Computed values

uncharged aqueous species [Al(C2H5O7P2)(H2O)4], octahedral, singlet, ligand bound by 2 phosphoryl O, protonated at alcohol O and phosphoryl O; ligand, in any protonation state: 1-hydroxyethane-1,1-diphosphonate; B3LYP-D4/C-PCM with no outer waters; d(O–H) of the most positively charged hydrogen: 0.972 Å; vibrational zero-point energy: 525.9 kJ/mol; coordination number of aluminum: 6
aqueous [WO(OH)4(H2O)]⁻, distorted octahedral, doublet; B3LYP-D4/C-PCM with no outer waters; d(O–H) of the most positively charged hydrogen: 0.970 Å; vibrational zero-point energy: 206.3 kJ/mol; coordination number of tungsten: 6
aqueous-phase [Ni(C2H3N3)(H2O)5]2+, octahedral, triplet, ligand bound by 1 ring N, protonated at ring N; ligand, in any protonation state: 1,2,3-triazole; B3LYP-D4/C-PCM with no outer waters (remark: a structure keeps a stray imaginary mode); d(O–H) of the most positively charged hydrogen: 0.971 Å; vibrational zero-point energy: 488.6 kJ/mol; coordination number of nickel: 6
uncharged aqueous species [Sn(C2H6O7P2)(H2O)3], roughly square pyramidal, singlet, ligand bound by 2 phosphoryl O, protonated at alcohol O and phosphoryl O ×2; ligand, in any protonation state: 1-hydroxyethane-1,1-diphosphonate; B3LYP-D4/C-PCM with no outer waters; d(O–H) of the most positively charged hydrogen: 0.974 Å; vibrational zero-point energy: 472.2 kJ/mol; coordination number of tin: 5
aqueous-phase [Ru(CH3S)(H2O)5]2+, octahedral, doublet, ligand bound by 1 thiol S; ligand, in any protonation state: methanethiolate; B3LYP-D4/C-PCM with no outer waters; d(O–H) of the most positively charged hydrogen: 0.973 Å; vibrational zero-point energy: 438.7 kJ/mol; coordination number of ruthenium: 6
aqueous [Fe(C2H7NO)(H2O)4]²⁺, octahedral, quintet, ligand bound by 1 alcohol OH and 1 amine N, protonated at coordinated alcohol O; ligand, in any protonation state: ethanolamine; B3LYP-D4/C-PCM with no outer waters; d(O–H) of the most positively charged hydrogen: 0.971 Å; vibrational zero-point energy: 519.1 kJ/mol; coordination number of iron: 6
monocation [CoF(H2O)5]⁺ in water solution, octahedral, S = 3/2; B3LYP-D4/C-PCM with no outer waters; d(O–H) of the most positively charged hydrogen: 0.971 Å; vibrational zero-point energy: 322.2 kJ/mol; coordination number of cobalt: 6
aqueous-phase [Fe(C2HO4)(H2O)5]2+, octahedral, sextet, ligand bound by 1 carboxyl O, protonated at carboxyl O; ligand, in any protonation state: oxalate; B3LYP-D4/C-PCM with no outer waters; d(O–H) of the most positively charged hydrogen: 0.973 Å; vibrational zero-point energy: 426.1 kJ/mol; coordination number of iron: 6
uncharged aqueous species [Ce(SO4)2(H2O)5], distorted capped square antiprismatic, singlet, ligand bound by 4 sulfuryl O; ligand, in any protonation state: sulfate; B3LYP-D4/C-PCM with no outer waters; d(O–H) of the most positively charged hydrogen: 0.972 Å; vibrational zero-point energy: 410.7 kJ/mol; coordination number of cerium: 9
[As(HO2)3(OH)3]- in aqueous media, octahedral, singlet, ligand bound by 3 O, protonated at O ×3; ligand, in any protonation state: peroxide; B3LYP-D4/C-PCM with no outer waters; d(O–H) of the most positively charged hydrogen: 0.975 Å; vibrational zero-point energy: 248.8 kJ/mol; coordination number of arsenic: 6
uncharged aqueous species [VF3(OH)(H2O)2], spin doublet, distorted octahedral coordination; B3LYP-D4/C-PCM with no outer waters; d(O–H) of the most positively charged hydrogen: 0.972 Å; vibrational zero-point energy: 181.6 kJ/mol; coordination number of vanadium: 6
monocation [Hg(C2H3N3)(OH)(H2O)]⁺ in water solution, T-shaped, singlet, ligand bound by 1 ring N, protonated at ring N; ligand, in any protonation state: 1,2,4-triazole; B3LYP-D4/C-PCM with no outer waters; d(O–H) of the most positively charged hydrogen: 0.970 Å; vibrational zero-point energy: 256.9 kJ/mol; coordination number of mercury: 3
monocation [Ga(C4H4O6)(H2O)4]⁺ in water solution, octahedral, singlet, ligand bound by 1 alcohol O and 1 carboxyl O, protonated at alcohol O and carboxyl O; ligand, in any protonation state: L-tartrate; B3LYP-D4/C-PCM with no outer waters; d(O–H) of the most positively charged hydrogen: 0.974 Å; vibrational zero-point energy: 509.2 kJ/mol; coordination number of gallium: 6
WO(O2)2(OH)2²⁻ ion in water solution, distorted pentagonal bipyramidal, singlet, ligand bound by 4 O; ligand, in any protonation state: peroxide; B3LYP-D4/C-PCM with no outer waters; d(O–H) of the most positively charged hydrogen: 0.969 Å; vibrational zero-point energy: 104.4 kJ/mol; coordination number of tungsten: 7
monocation [Cu(C2H3O2)(H2O)5]⁺ in water solution, octahedral, doublet, ligand bound by 1 carboxyl O; ligand, in any protonation state: acetate; B3LYP-D4/C-PCM with no outer waters; d(O–H) of the most positively charged hydrogen: 0.972 Å; vibrational zero-point energy: 450.9 kJ/mol; coordination number of copper: 6
H2O2 in water, singlet, protonated at O ×2; ligand, in any protonation state: peroxide; B3LYP-D4/C-PCM with no outer waters; d(O–H) of the most positively charged hydrogen: 0.975 Å; vibrational zero-point energy: 68.7 kJ/mol
monocation [Ag(H2O)5]⁺ in water solution, triangular bipyramid, multiplicity 1; B3LYP-D4/C-PCM with no outer waters (remark: a structure keeps a stray imaginary mode); d(O–H) of the most positively charged hydrogen: 0.970 Å; vibrational zero-point energy: 302.8 kJ/mol; ν_sym(Ag–ligand) in the harmonic approximation: 212 cm^-1; coordination number of silver: 5
monocation [Al(C4H5NO4)(H2O)3]⁺ in water solution, octahedral, singlet, ligand bound by 1 amine N and 2 carboxyl O; ligand, in any protonation state: L-aspartate; B3LYP-D4/C-PCM with no outer waters; d(O–H) of the most positively charged hydrogen: 0.973 Å; vibrational zero-point energy: 473.0 kJ/mol; coordination number of aluminum: 6
aqueous-phase [In(CHN4)(H2O)5]2+, octahedral, singlet, ligand bound by 1 ring N; ligand, in any protonation state: tetrazolate; B3LYP-D4/C-PCM with no outer waters; d(O–H) of the most positively charged hydrogen: 0.974 Å; vibrational zero-point energy: 421.3 kJ/mol; coordination number of indium: 6
monocation [Cu(C2H3O3)(H2O)4]⁺ in water solution, octahedral, doublet, ligand bound by 1 alcohol OH and 1 carboxyl O, protonated at coordinated alcohol O; ligand, in any protonation state: glycolate; B3LYP-D4/C-PCM with no outer waters; d(O–H) of the most positively charged hydrogen: 0.973 Å; vibrational zero-point energy: 402.1 kJ/mol; coordination number of copper: 6
uncharged aqueous species [Ag(NH3)(OH)], S = 0 state in a linear coordination environment; B3LYP-D4/C-PCM with no outer waters; d(O–H) of the most positively charged hydrogen: 0.969 Å; vibrational zero-point energy: 130.2 kJ/mol; coordination number of silver: 2
aqueous [Ga(CH3S)(H2O)5]²⁺, octahedral, singlet, ligand bound by 1 thiol S; ligand, in any protonation state: methanethiolate; B3LYP-D4/C-PCM with no outer waters; d(O–H) of the most positively charged hydrogen: 0.973 Å; vibrational zero-point energy: 431.6 kJ/mol; coordination number of gallium: 6
uncharged aqueous species [Cd(NO3)(OH)(H2O)4], distorted octahedral, singlet, ligand bound by 1 O; ligand, in any protonation state: nitrate; B3LYP-D4/C-PCM with no outer waters; d(O–H) of the most positively charged hydrogen: 0.971 Å; vibrational zero-point energy: 326.7 kJ/mol; coordination number of cadmium: 6
aqueous [Co(C2H2O2S)(H2O)4], octahedral, quartet, ligand bound by 1 carboxyl O and 1 thiol S; ligand, in any protonation state: thioglycolate; B3LYP-D4/C-PCM with no outer waters; d(O–H) of the most positively charged hydrogen: 0.971 Å; vibrational zero-point energy: 363.4 kJ/mol; coordination number of cobalt: 6
aqueous [VO2F(OH)]⁻, tetrahedral, singlet; B3LYP-D4/C-PCM with no outer waters; d(O–H) of the most positively charged hydrogen: 0.972 Å; vibrational zero-point energy: 55.7 kJ/mol; coordination number of vanadium: 4
monocation [Co(HO2)(H2O)5]⁺ in water solution, octahedral, quartet, ligand bound by 1 O, protonated at O; ligand, in any protonation state: peroxide; B3LYP-D4/C-PCM with no outer waters; d(O–H) of the most positively charged hydrogen: 0.971 Å; vibrational zero-point energy: 364.1 kJ/mol; coordination number of cobalt: 6
[Sn(C6H5O7)(H2O)]- in aqueous media, distorted seesaw, singlet, ligand bound by 1 alcohol O and 2 carboxyl O, protonated at carboxyl O; ligand, in any protonation state: citrate; B3LYP-D4/C-PCM with no outer waters; d(O–H) of the most positively charged hydrogen: 0.970 Å; vibrational zero-point energy: 368.7 kJ/mol; coordination number of tin: 4
uncharged aqueous species [Fe(C2H6O7P2)(H2O)4], octahedral, quintet, ligand bound by 2 phosphoryl O, protonated at alcohol O and phosphoryl O ×2; ligand, in any protonation state: 1-hydroxyethane-1,1-diphosphonate; B3LYP-D4/C-PCM with no outer waters; d(O–H) of the most positively charged hydrogen: 0.971 Å; vibrational zero-point energy: 539.1 kJ/mol; coordination number of iron: 6
uncharged aqueous species [NiCl2(H2O)4], octahedral, S = 1; B3LYP-D4/C-PCM with no outer waters; d(O–H) of the most positively charged hydrogen: 0.972 Å; vibrational zero-point energy: 263.6 kJ/mol; coordination number of nickel: 6
[Si(C6H5O3)(OH)4]- in aqueous media, trigonal bipyramidal, singlet, ligand bound by 1 phenolic O; ligand, in any protonation state: maltolate; B3LYP-D4/C-PCM with no outer waters; d(O–H) of the most positively charged hydrogen: 0.967 Å; vibrational zero-point energy: 421.3 kJ/mol; coordination number of silicon: 5
monocation [RuF(H2O)5]⁺ in water solution, octahedrally coordinated, singlet spin state; B3LYP-D4/C-PCM with no outer waters; d(O–H) of the most positively charged hydrogen: 0.971 Å; vibrational zero-point energy: 333.1 kJ/mol; coordination number of ruthenium: 6
uncharged aqueous species [CrF2(H2O)3], square pyramidal, quintet; B3LYP-D4/C-PCM with no outer waters; d(O–H) of the most positively charged hydrogen: 0.971 Å; vibrational zero-point energy: 197.3 kJ/mol; coordination number of chromium: 5